Computed values

## ZnCdNbN3 in Cm, No. 8
DFT-r2SCAN results
average nearest-neighbor distance at the 4-coordinate Nb site: 1.956 Å